Task: estimate the r²SCAN+rVV10 result for polar orthorhombic (Pca21) Hf0.5Zr0.5O2 with Nb on 12.5% of the cation sites and N on 6.25% of the anion sites (stress-free, one quasi-random Hf14Zr14Nb4O60N4 cell) (remark: not checked against measurements).
Answer: unit-cell dimension a 5.242 Å, unit-cell edge b 5.018 Å and unit-cell dimension along the c axis 5.056 Å

Task: estimate the HSE06 result for wurtzite AlN doped with 4.17% Sb on the cation sites (zero stress, one Al$_{46}$Sb$_{2}$N$_{48}$ special quasirandom structure (SQS)) (remark: not checked against measurements).
Answer: unit-cell dimension a 3.119 Å and unit-cell dimension along the c axis 5.044 Å

Q: What does PBEsol give for defective SrTiO$_{3}$ (perovskite, 8 f.u. cell, 1 Sr vacancy + 1 O vacancy) (most favorable arrangement found, cell and ions relaxed, space group Cm (No. 8), referred to pseudo-cubic axes a ≤ b ≤ c) (remark: not checked against measurements)?
A: The length of lattice vector a is 3.884 Å, the cell parameter along the b axis is 3.884 Å, the length of lattice vector c is 3.887 Å, the V/Z is 58.63 Å^3 and the average inter-octahedral bond angle at the shared anions is 169.2 °.

Q: What does r²SCAN+rVV10 give for zinc- and molybdenum-codoped wurtzite GaN, with 12.5% and 4.17% of cation sites occupied, respectively (zero stress, one Ga$_{40}$Zn$_{6}$Mo$_{2}$N$_{48}$ special quasirandom structure (SQS)) (remark: not checked against measurements)?
A: The unit-cell dimension a is 3.200 Å and the unit-cell dimension along the c axis is 5.192 Å.

Q: What does LDA give for calcium- and hafnium-codoped wurtzite Al$_{0.67}$Sc$_{0.33}$N, with 2.08% and 2.08% of cation sites occupied, respectively (zero stress, one Al$_{30}$Sc$_{16}$HfCaN$_{48}$ special quasirandom structure (SQS)) (remark: not checked against measurements)?
A: The unit-cell dimension a is 3.273 Å and the unit-cell dimension along the c axis is 4.915 Å.

Q: What does LDA give for cubic (zinc blende) AlN with 12.5 cation% substitutional Zn and compensating N vacancies (4.17% of N sites) (zero stress, one Al$_{42}$Zn$_{6}$N$_{46}$ special quasirandom structure (SQS)) (remark: not checked against measurements)?
A: The unit-cell dimension a is 4.380 Å.

Task: estimate the r²SCAN+rVV10 result for wurtzite AlN doped with 16.7% Gd on the cation sites ((0001) thin film under +3% biaxial strain, one quasirandom Al$_{40}$Gd$_{8}$N$_{48}$ supercell) (remark: not checked against measurements).
Answer: unit-cell dimension a 3.324 Å and unit-cell dimension along the c axis 4.987 Å

Task: estimate the PBEsol result for MgO (rock salt) ((111)-oriented film under +2% biaxial strain, space group R-3m, pseudocubic setting with a ≤ b ≤ c) (remark: not checked against measurements).
Answer: length of lattice vector a 4.257 Å, cell parameter along the b axis 4.257 Å, length of lattice vector c 4.257 Å, V/Z 19.28 Å^3 and largest deviation of α, β or γ from 90° 1.0 °